amorphous SiO2 surface with an F coverage of 4.1 nm⁻², ligand transfer F* + GaCl3 → Cl* + GaFCl2, which hands Cl to a top Si atom (originally bonded to 3 O and 1 F), cell area 1.45 nm²
functional: r²SCAN+rVV10
remark: not checked against measurements; one patch of a glass that a learned potential made; the surface is metastable, as it has a lower form
adsorption energy of the reactant in the initial state, negative when bound: -0.69 eV
ΔE_rxn (separated reactants → separated products): 0.92 eV
reaction energy from the separated reactants to the adsorbed products, before desorption: -0.11 eV
reaction energy of the product desorption step: 1.03 eV